formula & space group & theory & remark & ΔH_mix relative to BaMg2Pb2 (P4/nmm) and BaMg2Sb2 (P4/nmm) [meV atom⁻¹] \\
\hline
BaMg2PbSb (barium magnesium lead antimonide) & Pmm2 & PET-OMat-S (machine-learned potential) & doubtful: the cell and its end members may not have kept one structure & -0.599 \\